Simulation summary

With GGA-PBEsol, we obtain for Ni$_2$HfSi (nickel hafnium silicide) (Pnma) an enthalpy of formation of -0.80 eV atom⁻¹.
With r2SCAN meta-GGA, we obtain for Ge$_{15}$InO$_{56}$Sc$_{16}$ (R$\bar{3}$m) an enthalpy of formation of -2.73 eV atom⁻¹.
Calculations on LiNb$_2$Se$_4$ (lithium niobium selenide) (P$\bar{3}$m1) with r2SCAN meta-GGA yield an enthalpy of formation of -1.14 eV atom⁻¹.
With r2SCAN meta-GGA, we obtain for ordered Ta$_{0.5}$Nb$_{2.5}$C$_2$ (C2/m) an enthalpy of formation of -0.61 eV atom⁻¹.
Calculations on Ca$_8$GaCr$_7$F$_{40}$ (calcium gallium chromium fluoride) (P$\bar{1}$) with r2SCAN+U yield an enthalpy of formation of -3.55 eV atom⁻¹.
Calculations on Ta$_2$Fe$_3$Ga intermetallic (P6$_3$/mmc) with r2SCAN meta-GGA yield an enthalpy of formation of -0.21 eV atom⁻¹.
Calculations on Li$_4$CaP$_2$ (lithium calcium phosphide) (R$\bar{3}$m) with r2SCANh yield an enthalpy of formation of -0.98 eV atom⁻¹.
With r2SCAN meta-GGA, we obtain for MnPt5Ge (P4/mmm) an enthalpy of formation of -0.48 eV atom⁻¹.